Simulation summary

formula, space group, system, functional, formation energy per atom [eV atom⁻¹]
Sc5Ta2B12, Immm, -, r²SCAN, -0.89
Ba2Ta5O9, P4/mmm, -, r²SCAN, -2.83
La₃Au₃Bi₂Sb₂, I2₁3, -, HSE, -1.03
CuTaS₂, R3m, -, r²SCAN, -0.90
CuAgP4, P-1, -, r²SCAN, -0.10
NiPt(CN)6, Fm-3m, -, r²SCAN, 0.32
CuTi₆Nb₃O₂₀, C2, -, HSE, -2.88
TaNb₂Sn, P-4m2, -, r²SCAN, -0.18
Mg₂BeS₃, Imm2, -, r²SCAN, -1.45
NdDyBiO4Cl, P4mm, -, HSE, -2.72
LiAlP₂S₆, P-31c, -, HSE06+D3, -0.78
CaSi₁₀C₁₀, P3m1, no spin, HSE, -0.24
Te2Se, C2, -, r²SCAN, -0.01
Mg₂N, R-3m, -, optB86b-vdW, -0.60
CoIrSb₆, Pccm, -, r²SCAN, -0.27
ZnAl₂ZrN₄, Pc, -, r²SCAN, -1.32
SrMn(CO₃)₂, R-3, -, r²SCAN+U, -2.18
BaAg2Sn2, I4/mmm, -, r²SCAN, -0.43
ordered Mg₀.₅Zn₀.₅Se, P-4m2, -, r²SCAN+rVV10, -1.12
YTa₃N₆, P2₁/m, -, r²SCAN, -1.38
K3NaGa4O8, P21, -, r²SCAN, -2.02
ordered Zr₀.₅Ti₀.₅Cl, R3m, -, vdW-DF-cx, -1.37
Lu₄SiSe₃, I4/mmm, -, r²SCAN, -1.65
full-Heusler Fe₂TiGe, -, -, GGA-PBEsol, -0.56
NaGaSn₃, Pnma, -, HSE06+D3, -0.15
Li2Mg3Be12SiN12, P-31m, -, HSE, -1.05
Lu₂CuFeO₆, P2₁/c, -, r²SCAN+U, -2.54
YbW₄C₄, I4/m, -, r²SCAN, -0.16
CuMg2InTe4, I-42m, -, r²SCAN+rVV10, -0.66
CsCuSe₄, P2₁2₁2₁, -, r²SCAN+rVV10, -0.48
TbB2C2, P4/mbm, -, r²SCAN, -0.54
RbHf6(CN2)2F21, Fmm2, -, r²SCANh, -3.32